Task: estimate the r2SCAN result for Cu2Th (space group P6/mmm).
Answer: interband ε2 at 3 eV 9.9 and interband ε2 at 5 eV 7.5